DFT results

Calculations on atomic H adsorbed on 4H-SiC(000-1), with one H on each top C atom (coverage 1.02 per nm²) with r2SCAN+rVV10 (remark: not checked against measurements) yield an adsorption energy (negative if bound) of -0.08 eV and an adsorption energy (against half a free H2 molecule) of 2.25 eV.